At the MS0 level, a nanosheet of SnInS<sub>2</sub>Br in P2<sub>1</sub>/m (layer count 1) (remark: doubtful: it includes the strain energy of another functional's geometry) shows an enthalpy of formation of -0.58 eV atom⁻¹.
At the r²SCAN level, MgIr<sub>2</sub>Zn<sub>6</sub> in R-3m shows an enthalpy of formation of -0.21 eV atom⁻¹.
At the r²SCAN level, BeZnTe<sub>2</sub> in P3m1 shows an enthalpy of formation of -0.48 eV atom⁻¹.
At the r²SCAN level, CsSnBiI<sub>6</sub> in P-31c (remark: doubtful: it includes the strain energy of another functional's geometry) shows an enthalpy of formation of -0.96 eV atom⁻¹.
According to GGA-PBEsol, Y<sub>3</sub>Sc<sub>3</sub>RhPbSi in P-6 has an enthalpy of formation of -0.63 eV atom⁻¹.
According to OFR2, Sc<sub>2</sub>As in P4/nmm (remark: doubtful: it includes the strain energy of another functional's geometry) has an enthalpy of formation of -1.04 eV atom⁻¹.
According to HSE, InGa<sub>3</sub>N<sub>2</sub>As<sub>2</sub> in P3m1 (remark: doubtful: it includes the strain energy of another functional's geometry) has an enthalpy of formation of -0.02 eV atom⁻¹.
At the HSE level, LaIr4B4 in P42/n (remark: doubtful: it includes the strain energy of another functional's geometry) shows an enthalpy of formation of -0.69 eV atom⁻¹.
According to SCAN+rVV10, TiMoSn in I4/mmm (remark: doubtful: it includes the strain energy of another functional's geometry) has an enthalpy of formation of -0.21 eV atom⁻¹.
At the GGA-PBEsol level, CaZnO<sub>2</sub> in Pmmn shows an enthalpy of formation of -2.19 eV atom⁻¹.
According to HSE, Cu<sub>3</sub>CoSe<sub>4</sub> in P-43m (remark: doubtful: it includes the strain energy of another functional's geometry) has an enthalpy of formation of -0.16 eV atom⁻¹.
According to LDA, a nanosheet of CuAsSe<sub>2</sub> in Pnma (layer count 1) (remark: doubtful: it includes the strain energy of another functional's geometry) has an enthalpy of formation of 0.11 eV atom⁻¹.
According to HSE, breyite (monocalcium silicate) has an enthalpy of formation of -3.12 eV atom⁻¹. In the lab, it shows a formation enthalpy of -1630 kJ/mol (wollastonite, 298 K, derived from reaction equilibria, phase equilibrium experiments).
At the r²SCAN level, AgCuNiSn in R-3m shows an enthalpy of formation of 0.06 eV atom⁻¹.
According to MACE-MPA-0+D3(BJ) (machine-learned potential), Sr<sub>2</sub>Zr<sub>3</sub>O<sub>8</sub> in C2/m has an enthalpy of formation of -3.45 eV atom⁻¹.
At the r²SCAN level, Ta2Ti in P63/mmc shows an enthalpy of formation of 0.15 eV atom⁻¹.